RPBE + transition-state theory with r²SCAN vibrations run on the Ti adatom on Si/Ti-terminated FeB-type TiSi(010), ideal cut (remark: the same calculation in r2SCAN missed its lab check on pure metals' adatoms; its lowest form is Ti on Si's site plus Si adatom; uses lower magnetic states in which it wasn't relaxed; this ideal face wouldn't be stable in equilibrium) finished: log10 of the defect diffusivity perpendicular to [001] in cm²/s at 300 °C = -13.4, log10(δD_s / cm³ s⁻¹) at 100 °C across [001], stoichiometric crystal = -40.8, log10(δD_s / cm³ s⁻¹) at 300 °C across [001], stoichiometric crystal = -29.5, log10(δD_s / cm³ s⁻¹) at 400 °C across [001], stoichiometric crystal = -26.4
HSE run on wurtzite AlN co-doped with Sr (8.33% of cation sites) and Hf (8.33% of cation sites), fully relaxed Al40Sr4Hf4N48 supercell, one special quasi-random structure (remark: not checked against measurements) finished: cell parameter a = 3.218 angstrom, cell parameter c = 5.084 angstrom